crystal  symmetry  method  remark  result
Mg2ZrAu  C2/m, no. 12  r²SCAN  -  formation energy -0.33 eV atom⁻¹
NiIn3O6  P-1, no. 2  r2SCAN+U  -  volume per atom 12.0 Å3/atom
HgSeS3  P31, no. 144  HSE  -  calculated electronic band gap 2.36 eV
YMoAlC  Amm2, no. 38  r²SCAN  the magnetic order is undecided  net magnetic moment μ 0.06 μ_B/atom
Ba2Sr2BeO5  Cmcm, no. 63  r²SCAN  -  volume per atom 17.1 Å3/atom
VMoCoAgZnSi  P1, no. 1  r²SCAN  -  net magnetic moment μ 0.01 μ_B/atom
LiBeTiF7  Cm  r2SCAN+U  -  net magnetic moment μ 0.00 μ_B/atom
cubic perovskite SrCoO3 (210)  Pm-3m, no. 221  r²SCAN  -  surface energy 0.98 J/m2